First-principles data

Calculations on a phosphorus dopant on a sulfur site (next to 3 Hf and 3 Sc) in Sc3HfC2S2 (P3m1) (1 of 8 replaced) with PET-MAD-S 1.6 (machine-learned potential) yield a substitutional energy of 1.51 eV.
With r2SCAN+rVV10, we obtain for a ruthenium dopant on a calcium site in fluorite CaF2 (1 of 8 replaced) (remark: doubtful: the run may have ended in a false, metastable or unconverged electronic or spin state) a substitutional energy of 9.38 eV.
With r2SCAN+rVV10, we obtain for a platinum dopant on an iridium site in Ti4IrAu (P4/mmm) (1 of 4 replaced) a substitutional energy of 0.17 eV.
Calculations on a germanium dopant on an aluminum site in LaYGaAl (F-43m) (1 of 16 replaced) with r2SCAN+SOC yield a substitutional energy of -0.76 eV.
With PET-OMat-S (machine-learned potential), we obtain for an indium dopant on a molybdenum site in Cs2MoBr6 (Fm-3m) (1 of 4 replaced) a substitutional energy of -0.74 eV.
With DFT-HSE06, we obtain for a tin dopant on an indium site (site 2 of 5) in In5Al2PAs6 (Imm2) (1 of 10 replaced) (remark: doubtful: it includes the strain energy of another functional's geometry) a substitutional energy of 1.38 eV.
With DFT-PBEsol, we obtain for an indium dopant on a tantalum site (7-fold site) in Ta3B4 (Immm) (1 of 15 replaced) a substitutional energy of 4.41 eV.
With r2SCAN+D3(BJ)-ATM, we obtain for a silver dopant on a ruthenium site in Ta2RuSi2 (C2/m) (1 of 6 replaced) a substitutional energy of 3.30 eV.